Calculated properties

Compound & System & Method & Remark & NQCC C_Q for ²H [MHz] & EFG asymmetry parameter η \\
\hline
InGaZnO4 in the amorphous state & H atom (of a hydroxyl; nearest O at 0.974 and 2.32 Å; its O has Ga at 1.88 Å (which has 4 O), Zn at 2.09 Å (5 O), Zn at 2.25 Å (5 O)) at interstitial H (charge +1; as a hydroxyl; nearest metals Ga at 2.4 Å, Zn at 2.5 Å, Zn at 2.7 Å, Zn at 2.8 Å and Ga at 3.0 Å) & HSE06 on r2SCAN geometries & such values missed their lab check, which had only other elements; a learned potential made the glass & 0.273 & 0.05 \\